tetragonal ruthenium nickel silicide RuNi3Si2 (P4mm, no. 99) by MACE-MPA-0 (machine-learned potential) → wavenumber of the lowest-lying optical phonon at the Brillouin zone centre (negative if imaginary) 124.0 cm^-1
rhombohedral intermetallic VTa4 (R-3m, no. 166) by r²SCAN → basal-plane resistivity due to electron-phonon scattering at 300 K 27.27 μΩ-cm, ρph(300 K) along c 24.29 μΩ-cm, electron-phonon interaction constant lambda 1.087, electron mean free path (EMFP) at 300 K 2.284 nm
Hg2Sn2Bi3As (C2) by HSE06 → calculated band gap Eg 0.00 eV
trigonal intermetallic Rh3PdGa2 (P-3m1, no. 164) by PBEsol → volume per atom 13.7 Å³/atom
trigonal lanthanum scandium sulfide La3ScS6 (P3m1, no. 156) by PET-OMAD-S+D3(BJ) (machine-learned potential) → E_f -2.01 eV atom⁻¹
Ca2ZnPtN (P4/mmm) by optB88-vdW → near-Fermi-level density of states (DOS, window half-width ≈ 0.2 eV) 0.436 states/eV per atom
rhombohedral BiIn3S2Te4 (R3m, no. 160) by LDA (remark: doubtful: it includes the strain energy of another functional's geometry) → E_f -0.28 eV atom⁻¹
tetragonal Ag2ZnSiTe4 (I-42m, no. 121) by MACE-MPA-0 (machine-learned potential) → G_VRH 12.25 GPa, Young's modulus (Voigt–Reuss–Hill average) 33.23 GPa, elastic stiffness constant C11 47.17 GPa, elastic stiffness constant C12 32.43 GPa, elastic stiffness constant C13 33.94 GPa, elastic stiffness constant C33 54.56 GPa